Task: estimate the HSE06 result for orthorhombic ordered Sr1.5Ca0.5RhAgN [Fmmm, no. 69].
Answer: bulk modulus 68 GPa

Q: What does HSE06 give for monoclinic Ti6Al2PN [C2/m, no. 12]?
A: The bulk modulus is 143 GPa.